DFT results

Task: estimate the r2SCAN result for Mo2InGaO8 [Imm2].
Answer: net magnetic moment μ 0.17 Bohr magnetons per atom